Simulation summary

## YAG (Y3Al5O12) (Ia-3d), Zr on Y's site
HSE06 hybrid DFT results
remark: a charge may not be stable; the carriers may be the host's own; this method missed its lab check
lowest stable charge: -1 e

## Ge₄Se₃S (P1̄), Cr interstitial (Crᵢ), ordered alloy
r²SCAN+rVV10 with HSE06 band edges results
remark: a lower state may be missing; a further charge may be stable
lowest stable charge: 0.00 e

## rhombohedral Bi₂Te₃ (R3̄m), C at the Bi position (C(Bi))
HSE06 hybrid DFT results
remark: this method missed its lab check
lowest stable charge: -1 e

## alpha-GeTe, Cr interstitial (Crᵢ)
r²SCAN+rVV10 with HSE06 band edges results
remark: a lower state may be missing; a further charge may be stable; this method missed its lab check
lowest stable charge: 0.00 e

## α-AlF3 (R-3c), interstitial Ti
DD-RSH-CAM results
remark: a lower state may be missing; a charge may not be stable; this method missed its lab check
lowest stable charge: -3 e

## 3C-SiC, Ca at the Si position (Ca(Si))
r²SCAN with HSE06 band edges results
remark: a charge may not be stable
lowest stable charge: -2 e

## 1T-HfS₂, Sn at the Hf position (Sn(Hf))
DD-RSH-CAM results
remark: a charge may not be stable
lowest stable charge: -2 e

## α-Si₃N₄, Ta at the Si position (Ta(Si)), Wyckoff 6c, CN = 4 (N), d_avg = 1.74 Å
HSE06 hybrid DFT results
remark: the carriers may be the host's own; a charge may not be stable; this method missed its lab check
lowest stable charge: -4 e

## Pb₂ZrTiO₆ (R3m), As interstitial (Asᵢ)
r²SCAN with HSE06 band edges results
remark: a lower state may be missing; the guest may have taken a host atom's site
lowest stable charge: -3 e

## 2H-WSe2 (P63/mmc), Zn on W's site
DD-RSH-CAM results
lowest stable charge: -2 e

## rhombohedral YOF (R-3m), H on F's site
HSE06 hybrid DFT results
remark: the carriers may be the host's own; a charge may not be stable
lowest stable charge: -2 e

## CaF₂ (Fm3̄m), Ti interstitial (Tiᵢ)
r²SCAN with HSE06 band edges results
remark: a lower state may be missing; a further charge may be stable
lowest stable charge: 0.00 e

## o-HfO₂ (Pca2₁), C at the Hf position (C(Hf))
HSE06 hybrid DFT results
remark: a further charge may be stable
lowest stable charge: -4 e

## zincite (ZnO), Co at the Zn position (Co(Zn))
DD-RSH-CAM results
remark: this method missed its lab check
lowest stable charge: 0.00 e

## 3R-MoS2 (R3m), In on Mo's site
DD-RSH-CAM results
remark: a charge may not be stable; this method missed its lab check
lowest stable charge: -3 e

## quartz (SiO₂) (P3₂21), Cu at the Si position (Cu(Si))
r²SCAN with HSE06 band edges results
remark: this method missed its lab check
lowest stable charge: -2 e

## alpha-TeO2 (P41212), Cr on Te's site
DD-RSH-CAM results
remark: this method missed its lab check
lowest stable charge: -2 e

## zinc-blende InP, Pt at the In position (Pt(In))
DD-RSH-CAM results
remark: a charge may not be stable
lowest stable charge: -2 e

## α-Al2O3 (R-3c), interstitial Mo
DD-RSH-CAM results
remark: a lower state may be missing; this method missed its lab check
lowest stable charge: -4 e

## MgAl₂O₄ spinel (Fd3̄m), Na at the Mg position (Na(Mg))
DD-RSH-CAM results
remark: a lower state may be missing; a further charge may be stable; this method missed its lab check
lowest stable charge: -1 e

## HfZrO₄ (Cmmm), Ge at the Zr position (Ge(Zr))
HSE06 hybrid DFT results
lowest stable charge: -2 e

## rutile MgF₂ (P4₂/mnm), O at the F position (O(F))
DD-RSH-CAM results
remark: this method missed its lab check
lowest stable charge: -1 e

## bixbyite In2O3 (Ia-3), interstitial Au
r²SCAN with HSE06 band edges results
remark: a lower state may be missing; a further charge may be stable
lowest stable charge: 0.00 e

## GaAl₇N₈ (Cm), Hf at the Ga position (Hf(Ga)), ordered alloy
DD-RSH-CAM results
remark: a lower state may be missing; a charge may not be stable; a further charge may be stable; this method missed its lab check
lowest stable charge: -1 e

## cubic AlP, As interstitial (Asᵢ)
DD-RSH-CAM results
remark: a lower state may be missing; this method missed its lab check
lowest stable charge: -1 e

## ferroelectric LiNbO₃, Cu at the Li position (Cu(Li))
DD-RSH-CAM results
remark: a charge may not be stable; a further charge may be stable; this method missed its lab check
lowest stable charge: -1 e

## baddeleyite (ZrO₂), N at the O position (N(O)), Wyckoff position 4e, coordinated by 3 Zr and 1 O at an average distance of 2.21 Å
DD-RSH-CAM results
remark: a further charge may be stable; this method missed its lab check
lowest stable charge: -1 e

## alpha-Ga₂O₃ (R3̄c), Y at the Ga position (Y(Ga))
DD-RSH-CAM results
lowest stable charge: 0.00 e

## cristobalite-like GeSe2 (I-42d), Zr on Ge's site
DD-RSH-CAM results
remark: a further charge may be stable
lowest stable charge: -2 e

## Si₂ON₂ (Cmc2₁), Cr interstitial (Crᵢ)
DD-RSH-CAM results
remark: a lower state may be missing; this method missed its lab check
lowest stable charge: -3 e

## ScAl₇N₈ (Cm), Co at the Al position (Co(Al)), atomically ordered alloy, substitution at the 2a Wyckoff site, 4 neighbouring N atoms, average site–N distance 1.91 Å
DD-RSH-CAM results
remark: this method missed its lab check
lowest stable charge: -1 e

## YAl₃N₄ (Cm), Ni interstitial (Niᵢ), ordered alloy
r²SCAN with HSE06 band edges results
remark: a lower state may be missing; a further charge may be stable
lowest stable charge: 0.00 e